KYAgTe$_4$ (P4/nmm); r²SCAN+rVV10; cell volume per atom 29.7 Å³ per atom
Rb$_2$PtN$_2$ (Immm); r²SCAN+rVV10; cell volume per atom 24.9 Å³ per atom